Simulation summary

According to DFT-HSE06, a neutral La vacancy in La2Pd4ZnAl3 [C222] (30-atom cell, from the pure elements) (remark: doubtful: it includes the strain energy of another functional's geometry) has an E_form of 3.7 eV. According to DFT-PBEsol, the neutral platinum vacancy (7-fold site) in Ba₃Pt₇Pd₂ [C2/m, monoclinic] (36-atom cell, from the pure elements) has an E_form of 1.7 eV.